Simulation summary

[LDA] tetragonal (P42/nmc) ZrO2 with Ge on 6.25% of the cation sites and uncompensated vacancies on 1.56% of the O sites, stress-free, one quasi-random Zr30Ge2O63 cell (remark: not checked against measurements): minimum pseudocubic lattice parameter = 5.026 Å, intermediate pseudocubic lattice parameter = 5.035 Å, longest pseudocubic axis = 5.105 Å
[r2SCAN+rVV10] otherwise adsorbate-free Ge(001)-(2×1), reaction I* + H* → HI(g) (recombinative desorption) at facing atoms of two dimer rows (Ge-I and Ge-H), 2.56 nm² surface cell (remark: this method missed its lab check on barriers; no saddle was found): barrier height = 1.97 eV
[HSE06] wurtzite ZnO with lanthanum substituted on 8.33% of cation sites and a compensating cation-vacancy concentration of 4.17% of cation sites, fully relaxed, single Zn42La4O48 SQS (remark: the same calculation in r2SCAN+rVV10 missed its lab check): ε_∞ perpendicular to c = 3.74, electronic contribution-only relative permittivity ε_∞,33, 3 ∥ c = 3.83
[LDA on r2SCAN geometries] GaN [#216], shear displacement of 1/2[1-10] across the (110) slip plane (remark: not checked against measurements): unstable stacking fault energy γ_usf with relaxation only normal to the slip plane = 3106 mJ/m²
[transition-state theory on HSE06-D3(BJ)//r2SCAN+rVV10] amorphous InGaZnO4 with 6.9 OH per nm², reaction O-AlMe(OiPr)* + H2O → O-Al(OH)(OiPr)* + CH4 (co-reactant's ligand exchange; following O-H* + AlMe2(OiPr) → O-AlMe(OiPr)* + CH4; the grafted Al is bonded to two O of the surface), 1.16 nm² cell (remark: r2SCAN+rVV10 missed its lab check on barriers; one patch of a glass that a learned potential made): log10(rate/s⁻¹) per free site from the gas at 1 Torr, 100 °C = -4.5, log10(rate/s⁻¹) per free site from the gas at 1 Torr, 200 °C = -3.2, log10(rate/s⁻¹) per free site from the gas at 1 Torr, 300 °C = -2.3, log10(rate/s⁻¹) per free site from the gas at 1 Torr, 400 °C = -1.6, base-10 logarithm of the rate constant (s⁻¹) at 100 °C, with the adsorbed state as the initial state = -4.4, base-10 logarithm of the rate constant (s⁻¹) at 200 °C, with the adsorbed state as the initial state = -0.9
[r2SCAN + Kubo-Greenwood on PBEsol geometries] PtSi [#62], Si lattice sites left vacant at random, 6.0 defects per 100 lattice sites, i.e. 12% of the Si sublattice, static lattice, directionally averaged (remark: not checked against measurements; the perfect host distorts too; part may come from the host's own distortion; a cell changed shape, which a film might not allow): electrical resistivity in the T → 0 limit = 117 uOhm cm, concentration-normalised residual resistivity of the defects = 20 μΩ cm per % of sites
[scalar-relativistic r2SCAN] single gas-phase pair of neutral Ca and Os atoms, lowest electronic state found, unrestricted calculation: N_α − N_β at R = 0.7 Å = 0.00, N_α − N_β at R = 0.8 Å = 0.00, N_α − N_β at R = 0.9 Å = 0.00, N_α − N_β at R = 1 Å = 0.00, N_α − N_β at R = 1.1 Å = 0.00, N_α − N_β at R = 1.2 Å = 0.00
[transition-state theory on CCSD(T)//PBE0-D3(BJ)] gas-phase reaction SiEt4 → SiHEt3 + C2H4 (remark: not checked against measurements): log10 k∞ (s⁻¹) at 200 °C = -27.1, log10 k∞ (s⁻¹) at 300 °C = -19.9, log10 k∞ (s⁻¹) at 400 °C = -14.9
[harmonic transition-state theory on optB88-vdW//rev-vdW-DF2] reaction Mo(N(CH3)2)4* → Mo(N(CH3)2)3* + N(CH3)2* on Mo(110) precovered with 11.4 O per nm², surface cell area 1.75 nm² (remark: the same calculation in rev-vdW-DF2 missed its lab check on clean surfaces' barriers; the layer has a lower arrangement that the search missed; the saddle has no imaginary mode on a rigid slab; the layer rearranges into a higher form than its reference, and a lower one may exist; getting through the layer probably has a higher barrier; may be too fast, as any rise to the separated fragments isn't counted): decadic logarithm of the reactive sticking coefficient at 300 °C in the absence of blocking by the layer = 0.0
[r2SCAN on r2SCAN+rVV10 geometries] α-cristobalite SiO2(101) with 4.9 single silanols per nm², surface O atom (bonded to H and Si, and to Al of the adsorbate; level with the adsorbate-free surface's top heavy atom) beside intact adsorbed AlMe, coverage 0.61 per nm²: O Bader charge (ground state) = -1.50 e, final-state Bader charge of O, including the core-hole charge = -0.97 e
[ωB97M-V/SMD//B3LYP-D4 with 12 explicit outer waters] [FeF(H2O)5]²⁺ + F⁻ = [FeF2(H2O)4]⁺ + H2O in aqueous solution (remark: this method missed its lab check; the method's mean absolute error on like measurements is 1.8 log units): base-10 logarithm of the binding constant K at 25 °C = 6.7, ΔG°_rxn(25 °C) = -38.4 kJ mol⁻¹
[HSE06-D3(BJ)//r2SCAN+rVV10] surface-fluorinated α-Al2O3(0001), 15.3 F nm⁻², reaction Al* + 3 F* + Hacnac(g) → Al vacancy + AlF2(acnac)(g) + HF(g) (acnac = 4-iminopent-2-en-2-olate) at a top Al atom (originally bonded to 3 O and 3 F), 1.37 nm² surface cell (remark: r2SCAN+rVV10 missed its lab check on which materials etch): net reaction energy per atom removed = 3.51 eV
[r2SCAN-D4//ωB97X-D3(BJ)] gas-phase dissociative ionization e⁻ + MoCpMe(CO)3 → MoMe(CO)3 + Cp⁺ + 2 e⁻ (remark: not checked against measurements): thermodynamic threshold energy at 0 K = 11.99 eV
[r2SCAN+rVV10] clean Si(001)-2×1, band of the symmetric Si-H stretch of SiH3 bonded to Sn (one mode per cell) at the reacting site after the step SiH4(g) → SiH3* + H* (at the two atoms of one dimer (bare Si and bare Sn)), 2.4 nm² cell (remark: not checked against measurements; this method's intensities are noisy on Si and Ge, and weak ones by twofold or more; the product may have lower forms): integrated IR absorption intensity per cell, polarised along the surface normal = 8.2 km/mol
[r²SCAN] ordered Hf0.5Zr0.5O2 [#7], (Y_Hf–H_i) defect complex, polar orthorhombic phase, Hf and Zr in alternate (001) planes, charge 0, C1 symmetry, local vibrational mode: the 2nd highest of 2, a bend or wag of H across its bond to O: harmonic isotopic shift on replacing ¹⁶O with ¹⁸O at a site 0.97 Å from the defect's H = -2.1 cm^-1
[r2SCAN+rVV10//rev-vdW-DF2] reaction SiC* → C* + Si* on Al-terminated Al3Ta(110) (remark: the same calculation in rev-vdW-DF2 missed its lab check): forward activation barrier from the adsorbed reactant = 1.37 eV